Computed values

FeMnSc<sub>2</sub>O<sub>6</sub> (space group Fm-3m) by PBE → cell volume per atom 10 Å^3/atom
VMnCa<sub>2</sub>O<sub>6</sub> (space group P4/mmm) by PBE → density of states within about 0.2 eV of the Fermi energy 0.212 states/eV per atom, spin polarization near E<sub>F</sub> -29.14 %